DFT results

- Al₂As₃In (space group #119): GGA-PBE conduction-band effective mass 0.06 mₑ